r2SCAN+rVV10 run on ordered Sn₀.₅Ge₀.₅In₂Te₄ (P2/m) finished: formation energy = -0.31 eV per atom
DFT-PBEsol run on PbF3 (Fm-3m), (001) surface, 4.5 Å film finished: surface energy = 0.24 J/m²